First-principles data

Tl3LaNp2S6 in C2/m, no. 12 by HSE06 -> calculated min. direct gap 2.29 eV
Cs2Au2Hg in C2/c, no. 15 by r²SCAN -> 5p orbital population per Cs atom (occupied states) 6.0, VBM-referenced center of mass of the occupied Cs 5p partial DOS -10.00 eV, 5d orbital population per Au atom (occupied states) 9.9, VBM-referenced center of mass of the occupied Au 5d partial DOS -3.67 eV, 5d orbital population per Hg atom (occupied states) 10, VBM-referenced center of mass of the occupied Hg 5d partial DOS -7.16 eV
CaRh2GaSn in P4/nmm, no. 129 by r²SCAN -> λ at the reflectance dip 650 nm, R_min at the reflectivity dip 54 %
SrMgZn10 in Pmmm by r²SCAN -> C_abs/V of a small sphere in water (400–700 nm) 10 μm²/μm³, C_abs/V of a small sphere in water (700–1350 nm) 3.6 μm²/μm³
C14H18ClNO3 in P-1 by r²SCAN+rVV10 -> Bader partial charge averaged over C sites 0.27 e, Bader partial charge averaged over H sites 0.07 e, Bader partial charge averaged over O sites -1.20 e, Bader partial charge averaged over N sites -1.27 e, Bader partial charge averaged over Cl sites -0.28 e
Sc9HfIn2 in P4/mmm, no. 123 by r²SCAN -> free-carrier plasma frequency 1.65 eV, √⟨v_F²⟩ 1.83 ×10⁵ m/s, ρ_0λ product 36.7 ×10⁻¹⁶ Ω m², smallest intraband plasma frequency 1.46 eV, largest intraband plasma frequency 1.73 eV, ρ_0λ along the best axis 31.9 ×10⁻¹⁶ Ω m²
HfNb3Cr8 in P3m1, no. 156 by r²SCAN -> K_0 214 GPa
ZrMnAl2 in Cmcm by r²SCAN -> reflectance at a wavelength of 450 nm 52 %, reflectance at a wavelength of 550 nm 52 %, reflectance at a wavelength of 633 nm 54 %, reflectance at a wavelength of 650 nm 55 %
ZrTaAlC in P-6m2, no. 187 by r²SCAN -> enthalpy of formation -0.67 eV/atom
PaVO5 in C2/c, no. 15 by r²SCAN -> energy above the ground-state hull 0.0 meV atom⁻¹, E_coh 6.78 eV/atom, D_calc 5.04 g cm⁻³, spin-orbit-corrected formation energy per atom -3.193 eV/atom
Tl3CuZn2F9 in C2/m, no. 12 by r²SCAN shifted to the HSE06 gap -> n(0) 1.78, high-frequency dielectric constant ε_∞ 3.17, refractive index at 589 nm 1.81, Δn (long-wavelength limit) 0.040, birefringence at 589 nm 0.047, ν_d 32
Mg3Ni4Ga in I4/mmm by r²SCAN -> calculated band gap 0.00 eV
SrFeIrO5 in P-1, no. 2 by r²SCAN+U -> elastic constant C24 24.9 GPa, elastic constant C25 19.2 GPa, elastic constant C26 -16.9 GPa, elastic constant C34 -25.9 GPa, elastic constant C35 6.9 GPa, elastic constant C36 -15.2 GPa
B2 MgTl by r²SCAN -> 6s-projected local density of states at the Fermi level per eV per thallium atom 0.098, 6p-projected local density of states at the Fermi level per eV per thallium atom 0.48
AuAlTe2 in P42/m by r²SCAN+rVV10 -> avg. Bader vol. (Au) 33.0 Å^3, avg. Bader vol. (Al) 8.2 Å^3, avg. Bader vol. (Te) 45.5 Å^3
Gd6FeCl10 in P-1, no. 2 by r²SCAN+rVV10 -> average electron effective mass 40.00 m_e